Calculated properties

Calculations on acetic acid adsorbed on amorphous HfO2 with 6.7 F per nm² (coverage 0.84 per nm², intact) with r²SCAN+rVV10 (remark: one small patch, and a learned potential made the glass; the surface is metastable, as it has a lower form; at best metastable, as a reacted form is lower in r2SCAN+rVV10; a bond of the surface opens) yield a net charge of the adsorbed species by Bader partitioning of 0.08 e and a vacuum level shift upon adsorption of -0.74 eV.
Calculations on a Cl atom (in Cl2P; bonded to P; one of 2 alike) of reacted PCl3 (split into Cl2P (on O) and HCl (with H from the slab, with no bond to the surface)) on a-Al2O3 (7.2 OH/nm²) (surface coverage 0.90 nm⁻²) with r²SCAN ΔSCF on r²SCAN+rVV10 geometries (remark: its lab check passed, but had no case like this; one small patch, and a learned potential made the glass; the surface is metastable, as it has a lower form; other products may be lower) yield a Cl 2p3/2 core-level binding energy (CLBE, from the surface's pre-adsorption vacuum level, aligned to one measured peak) of 204.39 eV.
With optB88-vdW//rev-vdW-DF2, we obtain for the reaction Mo(C6H6)* + O* → Mo* + cyclo[CH(O)CHCHCHCHCH]* on Mo(110) (remark: the same calculation in rev-vdW-DF2 missed its lab check; only an estimate, as no saddle converged) an activation barrier with respect to the separately adsorbed reactants of 1.93 eV.
Calculations on a Cl atom (bonded to Al, and to Cu of the surface) of intact adsorbed AlMe2Cl on pristine Cu(111) (surface coverage 1.14 nm⁻²) with PBEsol ΔSCF on r²SCAN+rVV10 geometries (remark: not checked against measurements) yield a core-level Cl 2p3/2 binding-energy shift (relative to Cl bonded to Al in gaseous AlMe2Cl, after adding the adsorbate-free surface's work function) of -1.96 eV.
With scalar-relativistic ωB97M-V, we obtain for a free pair of neutral germanium and indium atoms (lowest-energy state found, zero impact parameter, as a function of c.m. collision energy) (remark: not checked against measurements; the basis may hold a barely bound electron too tightly) a classical turning point at 3000 eV of 0.4607 Å.
Calculations on H interstitial in amorphous In-Ga-Zn-O (In:Ga:Zn = 2:2:1) (charge +1, hydroxyl O bonded to In at 2.18, 2.23 and 2.32 Å, next O at 1.58 Å from H) with r²SCAN (remark: a learned potential made the glass; this method's wavenumbers just missed their lab check) yield a harmonic O–H stretch wavenumber of 2808 cm⁻¹, an oxygen–hydrogen bond length of 1.013 Å and a Bader charge on H of 0.63 e.
Calculations on the band of the bend of SiH bonded to three Si (2 modes per cell) at the reacting site after the step NH3(g) → NH2* + H* (at two bonded surface atoms (bare Si and bare Si)) on H/Si(110) (H-capped everywhere but the reacting site) (in-plane cell area of 1.3 nm²) with GGA-PBEsol (remark: not checked against measurements; the product may have lower forms; rough, from few k-points) yield an infrared intensity per cell, sum of the two in-plane polarizations of 490 km/mol.
Calculations on oxygen atoms inserted at random interstitial positions in Al3Nb [I4/mmm] (DO22 structure, 12.0 defects/100 lattice sites) with GGA-PBEsol yield a smallest nearest-neighbour separation between oxygen atoms of 2.45 Å, a minimum O–Nb nearest-neighbor distance of 2.10 Å, a minimum O–Al nearest-neighbor distance of 1.79 Å, a smallest nearest-neighbour separation between niobium atoms of 3.53 Å, a minimum Nb–Al nearest-neighbor distance of 2.61 Å and a smallest nearest-neighbour separation between aluminum atoms of 2.56 Å.
Calculations on a Zn atom (bonded to 4 O at 1.97 to 2.04 Å) in amorphous In-Ga-Zn-O (In:Ga:Zn = 1:3:6) (pristine, quenched model 3) with r²SCAN (remark: such values missed their lab check; a learned potential made the glass) yield a ⁶⁷Zn C_Q of 18.2 MHz and a ηQ of 0.18.
Calculations on the gas-phase reaction AlBrI2 → AlBrI + I with a collision-limit estimate on ωB97M-V//PBE0-D3(BJ) with Lindemann falloff (remark: not checked against measurements) yield a common logarithm of an upper bound to k in s⁻¹ at 300 °C, N2 bath gas at 100 Pa of -15.6.
Calculations on the reaction Mg (adatom) + Ga (top layer) → Mg (top layer) + Ga (adatom) (an adatom's exchange into the top layer) on GaN(11-20) surface without adsorbates (A = 1.14 nm² per surface cell) with rev-vdW-DF2//r²SCAN+rVV10 (remark: not checked against measurements) yield an E_rxn of -0.80 eV.
Calculations on single Zr atom on free-standing monolayer 1H-MoS2 with a V_MoS3 vacancy complex (one Mo and three neighbouring S, cut from the upper face) with r²SCAN+rVV10 (remark: not checked against measurements; the atom falls into the opening, which then holds it; a hop in from further out wasn't calculated; leaving the opening costs more) yield an energy barrier for penetration through the sheet from above, measured from the landing site of 0.00 eV and a permeation barrier through the sheet from the lower side, relative to the adsorption site where the atom lands of 0.00 eV.